We ran DFT-PBEsol on tetragonal Ag$_{3}$BiTe$_{4}$ in I-42m and found that its volume is 32.7 Å³/atom.